Computed values

scalar-relativistic r2SCAN gives an isolated Al⁰–Ni⁰ atom pair (lowest-energy state found, with respect to the isolated atoms) (remark: not checked against measurements) an interaction energy (1.8 Å apart) of -1.330 eV and an interaction energy (2 Å apart) of -2.020 eV.
scalar-relativistic Hartree-Fock gives an isolated pair of neutral B and Cl atoms (lowest electronic state found, relative to the separate atoms) (remark: not checked against measurements) an interaction energy (1.3 Å apart) of 0.642 eV and an interaction energy (1.4 Å apart) of -1.723 eV.
scalar-relativistic PBE0 predicts that an isolated Cl⁰–Ta⁰ atom pair (lowest-energy state found, with respect to the isolated atoms) (remark: not checked against measurements) has an interaction energy (0.7 Å apart) of 543.8 eV, an interaction energy (0.8 Å apart) of 333.3 eV and an interaction energy (0.9 Å apart) of 206.4 eV.
scalar-relativistic CCSD(T) gives an isolated pair of neutral Ga and Kr atoms (lowest electronic state found, relative to the separate atoms) (remark: not checked against measurements) an interaction energy (0.35 Å apart) of 4881.1 eV, an interaction energy (0.4 Å apart) of 3413.3 eV, an interaction energy (0.45 Å apart) of 2446.4 eV, an interaction energy (0.5 Å apart) of 1783.3 eV, an interaction energy (0.6 Å apart) of 1019.7 eV and an interaction energy (0.7 Å apart) of 572.0 eV.
scalar-relativistic LDA gives an isolated pair of neutral Li and Si atoms (lowest electronic state found, relative to the separate atoms) (remark: not checked against measurements) an interaction energy (2 Å apart) of -1.695 eV.
scalar-relativistic CCSD(T) gives an isolated Ru⁰–Pt⁰ atom pair (lowest-energy state found, with respect to the isolated atoms) (remark: not checked against measurements; lacks spin-orbit coupling, which matters here) an interaction energy (1.1 Å apart) of 152.1 eV, an interaction energy (1.2 Å apart) of 92.83 eV, an interaction energy (1.3 Å apart) of 56.63 eV, an interaction energy (1.4 Å apart) of 34.03 eV, an interaction energy (1.5 Å apart) of 20.04 eV and an interaction energy (1.6 Å apart) of 11.14 eV.
scalar-relativistic Hartree-Fock predicts that an isolated As⁰–Pb⁰ atom pair (lowest-energy state found, with respect to the isolated atoms) (remark: not checked against measurements; lacks spin-orbit coupling, which matters here) has an interaction energy (1.8 Å apart) of 7.230 eV, an interaction energy (2 Å apart) of 2.646 eV and an interaction energy (2.2 Å apart) of 0.686 eV.
scalar-relativistic Hartree-Fock gives an isolated S⁰–Fe⁰ atom pair (lowest-energy state found, with respect to the isolated atoms) (remark: not checked against measurements) an interaction energy (0.5 Å apart) of 828.2 eV, an interaction energy (0.6 Å apart) of 482.2 eV, an interaction energy (0.7 Å apart) of 284.7 eV, an interaction energy (0.8 Å apart) of 165.4 eV, an interaction energy (0.9 Å apart) of 99.93 eV and an interaction energy (1 Å apart) of 63.61 eV.
scalar-relativistic LDA gives an isolated Ni⁰–In⁰ atom pair (lowest-energy state found, with respect to the isolated atoms) (remark: not checked against measurements) an interaction energy (1.3 Å apart) of 36.13 eV, an interaction energy (1.4 Å apart) of 21.48 eV, an interaction energy (1.5 Å apart) of 12.22 eV, an interaction energy (1.6 Å apart) of 6.326 eV, an interaction energy (1.8 Å apart) of 0.204 eV and an interaction energy (2 Å apart) of -2.129 eV.
scalar-relativistic Hartree-Fock predicts that an isolated B⁰–Lu⁰ atom pair (lowest-energy state found, with respect to the isolated atoms) (remark: not checked against measurements) has an interaction energy (0.45 Å apart) of 763.5 eV, an interaction energy (0.5 Å apart) of 555.5 eV, an interaction energy (0.6 Å apart) of 313.3 eV, an interaction energy (0.7 Å apart) of 186.2 eV, an interaction energy (0.8 Å apart) of 112.3 eV and an interaction energy (0.9 Å apart) of 68.11 eV.
scalar-relativistic r2SCAN predicts that an isolated pair of neutral Cu and Br atoms (lowest electronic state found, relative to the separate atoms) (remark: not checked against measurements) has an interaction energy (0.6 Å apart) of 897.8 eV, an interaction energy (0.7 Å apart) of 524.2 eV, an interaction energy (0.8 Å apart) of 294.6 eV, an interaction energy (0.9 Å apart) of 168.6 eV, an interaction energy (1 Å apart) of 99.82 eV and an interaction energy (1.1 Å apart) of 60.37 eV.
scalar-relativistic r2SCAN gives an isolated Br⁰–Bi⁰ atom pair (lowest-energy state found, with respect to the isolated atoms) (remark: not checked against measurements) an interaction energy (0.8 Å apart) of 672.2 eV, an interaction energy (0.9 Å apart) of 416.3 eV and an interaction energy (1 Å apart) of 263.4 eV.
scalar-relativistic ωB97M-V predicts that an isolated pair of neutral Ge and Mo atoms (lowest electronic state found, relative to the separate atoms) (remark: not checked against measurements) has an interaction energy (0.7 Å apart) of 620.4 eV, an interaction energy (0.8 Å apart) of 373.1 eV, an interaction energy (0.9 Å apart) of 234.7 eV, an interaction energy (1 Å apart) of 150.6 eV, an interaction energy (1.1 Å apart) of 97.28 eV and an interaction energy (1.2 Å apart) of 63.20 eV.
scalar-relativistic r2SCAN predicts that an isolated pair of neutral As and Pt atoms (lowest electronic state found, relative to the separate atoms) (remark: not checked against measurements) has an interaction energy (0.35 Å apart) of 8836.1 eV, an interaction energy (0.4 Å apart) of 6057.3 eV, an interaction energy (0.45 Å apart) of 4276.6 eV, an interaction energy (0.5 Å apart) of 3058.4 eV, an interaction energy (0.6 Å apart) of 1599.8 eV and an interaction energy (0.7 Å apart) of 895.1 eV.
scalar-relativistic CCSD(T) gives an isolated B⁰–Ta⁰ atom pair (lowest-energy state found, with respect to the isolated atoms) (remark: not checked against measurements) an interaction energy (0.5 Å apart) of 568.7 eV and an interaction energy (0.6 Å apart) of 319.3 eV.
scalar-relativistic ωB97M-V gives an isolated H⁰–Al⁰ atom pair (lowest-energy state found, with respect to the isolated atoms) (remark: not checked against measurements) an interaction energy (0.6 Å apart) of 32.86 eV, an interaction energy (0.7 Å apart) of 20.57 eV, an interaction energy (0.8 Å apart) of 12.22 eV, an interaction energy (0.9 Å apart) of 6.596 eV, an interaction energy (1 Å apart) of 2.853 eV and an interaction energy (1.1 Å apart) of 0.397 eV.